Computed values

| compound | space group | system | functional | remark | result |
|---|---|---|---|---|---|
| SnAgGe | F-43m | - | PBEsol | doubtful | mean Fermi velocity 9.103 10⁵ m/s |
| intermetallic CaAg2In | Fm-3m, no. 225 | - | LDA | doubtful | mean Fermi velocity 7.946 10⁵ m/s |
| intermetallic W3Ti | Fm-3m, no. 225 | - | mBEEF | - | mean Fermi velocity 6.045 10⁵ m/s |
| intermetallic TiTaMoAl | F-43m, no. 216 | - | SCAN | doubtful | mean Fermi velocity 2.102 10⁵ m/s |
| NiAs-type ScTe | - | - | HISS | doubtful | mean Fermi velocity 5.081 10⁵ m/s |
| intermetallic W2IrPt | Cmmm, no. 65 | - | LDA | doubtful | mean Fermi velocity 4.772 10⁵ m/s |
| InGaAs2 (indium gallium arsenide) | Pmm2, no. 25 | - | TASK | doubtful | mean Fermi velocity 11.86 10⁵ m/s |
| MoGeO2 | R-3m | -3% uniaxial strain along [11-20], other dimensions held | PBEsol | - | mean Fermi velocity 6.344 10⁵ m/s; uniaxial stress, positive in tension -9.418 GPa |
| EuGe2-type BaSi2 | - | under 2 GPa pressure | LDA | doubtful | mean Fermi velocity 5.861 10⁵ m/s |
| intermetallic SrMgAu2 | P4/mmm, no. 123 | - | r2SCAN | doubtful | mean Fermi velocity 7.159 10⁵ m/s |
| AuSnSb2 | Cmmm | at 2 GPa | TM | - | mean Fermi velocity 9.503 10⁵ m/s |
| intermetallic TiCuAl2 | R3m, no. 160 | - | optB86b-vdW | doubtful | mean Fermi velocity 3.700 10⁵ m/s |